Calculations on SmCuAl [P-62m] with r²SCAN, from the Fermi surface yield a directionally averaged Drude plasma energy of 3.03 eV.
Calculations on Pu8P4HCl8 [R3m] with r²SCAN+rVV10 yield a volume per atom of 25.1 A^3/atom.
Calculations on the (2-1-12) surface of Hf6CN2 [P-31m] with GGA-PBEsol yield a γ_surf of 2.12 J/m².
Calculations on Sr5Ag2O8 [I4/mmm] with r²SCAN yield a calculated density of 5.78 g/cm³, an energy relative to competing phases of -12 meV atom⁻¹ and a cohesive energy of the solid of 4.62 eV per atom.